{"compound": "Ag₂MgGeO₄", "space_group": "I4̄", "method": "r²SCAN", "calculated VBM–CBM gap [eV]": 0.8}